First-principles data

1. the gas-phase dissociative ionization e⁻ + SnF(NH2)2 → SnF(NH2) + NH2⁺ + 2 e⁻: ωB97M-V//ωB97X-D3(BJ) (remark: not checked against measurements) 0 K thermochemical limit for the reaction 12.22 eV
2. gas-phase dissociative electron attachment e⁻ + AlBr3(NCMe) → AlBr2(NCMe)⁻ (as loosely held pieces) + Br, NCMe: acetonitrile: r2SCAN-D4//ωB97X-D3(BJ) (remark: not checked against measurements) 0 K thermochemical limit for the reaction 2.64 eV
3. the gas-phase dissociative electron attachment e⁻ + Hf(SiH3)Cl3 → Hf(SiH3)Cl2 + Cl⁻: CCSD(T)//ωB97X-D3(BJ) (remark: not checked against measurements) 0 K thermochemical limit for the reaction 1.89 eV
4. gas-phase ion-pair formation e⁻ + Si(CH2tBu)(OMe)3 → Si(OMe)3⁻ + CH2tBu⁺ (rearranged) + e⁻: ωB97M-V//ωB97X-D3(BJ) (remark: not checked against measurements) 0 K thermochemical limit for the reaction 8.96 eV
5. the gas-phase dissociative electron attachment e⁻ + AlMe(nBu) → AlMe + nBu⁻: r2SCAN-D4//ωB97X-D3(BJ) (remark: not checked against measurements) 0 K thermochemical limit for the reaction 1.98 eV
6. the gas-phase dissociative ionization e⁻ + SiHClI2 → SiHClI + I⁺ + 2 e⁻: CCSD(T)//ωB97X-D3(BJ) (remark: not checked against measurements) 0 K thermochemical limit for the reaction 13.26 eV
7. dissociative ionization of gas-phase GaClI2 by electron impact to give GaClI⁺ + I + 2e⁻: r2SCAN-D4//ωB97X-D3(BJ) (remark: not checked against measurements) 0 K thermochemical limit for the reaction 10.64 eV
8. the gas-phase ion-pair formation e⁻ + AlCl(OMe) → Al(OMe)⁺ + Cl⁻ + e⁻: ωB97M-V//ωB97X-D3(BJ) (remark: not checked against measurements) 0 K thermochemical limit for the reaction 8.06 eV